Computed values

BaPdH in P21/c | r2SCAN | crystal density: 5.97 g/cm^3 | decomposition energy (negative if stable): 61 meV per atom | cohesive energy (E_coh): 3.40 eV per atom | N(EF): 0.03 per eV per atom
hexagonal YHS in P-6m2 | r2SCAN+D4 | crystal density: 4.50 g/cm^3